Computed values

r²SCAN+rVV10 predicts that monoclinic nickel ruthenium tantalum telluride (NiRuTaTe2) (P21/m, #11) has a calculated bandgap energy of 0.00 eV.

r²SCAN gives trigonal Ti6CO2 (P-31m, #162) a calculated bandgap energy of 0.00 eV.

DD-RSH-CAM with spin-orbit coupling predicts that hexagonal strontium carbonate (SrCO3) (P63/m, #176) has a calculated bandgap energy of 8.77 eV.

HSE predicts that tetragonal aluminum tin telluride (Al2SnTe) (I-42d, #122) has a calculated bandgap energy of 1.64 eV.

HSE predicts that Zn9Be2Mn2As2Te10 (P3m1) has a calculated bandgap energy of 0.11 eV.

In experiments on SiO2 (α-quartz, P3121), the band gap is 8.9 eV. PBE0 gives tetragonal silicon dioxide (SiO2) (I-42d, #122) a calculated bandgap energy of 8.17 eV.

HSE predicts that orthorhombic potassium lanthanum technetium oxide (KLaTc2O6) (Pmn21, #31) has a calculated bandgap energy of 2.65 eV.

r²SCAN+rVV10 gives tetragonal Cs4Os2O3Br9 (I4/mmm, #139) a calculated bandgap energy of 0.55 eV.

HSE gives tetragonal Na2CdOF2 (P4/nmm, #129) a calculated bandgap energy of 1.93 eV.

HSE gives LiCuO2 (Fd-3m) a calculated bandgap energy of 2.10 eV.

r²SCAN+rVV10 predicts that tetragonal lithium silver mercury antimonide (Li5AgHg3Sb4) (P-4m2, #115) has a calculated bandgap energy of 0.00 eV.

r²SCAN+rVV10 gives CaMg2Se3 (I4/mmm) a calculated bandgap energy of 2.76 eV.

r²SCAN gives cubic Co-Sn compound Co3Sn7 (Im-3m, #229) a calculated bandgap energy of 0.00 eV.

Experiment gives As2Se3 (amorphous) an optical gap of 1.7 eV (optical absorption edge). r²SCAN+D4 predicts that As2Se3 (P21/m) has a calculated bandgap energy of 0.65 eV.

r²SCANh predicts that tetragonal copper molybdenum oxide (Cu2MoO5) (I41/a, #88) has a calculated bandgap energy of 2.45 eV.

DD-r²SCANH with spin-orbit coupling gives orthorhombic barium zinc molybdenum oxide (Ba2ZnMoO6) (Pmc21, #26) a calculated bandgap energy of 4.03 eV.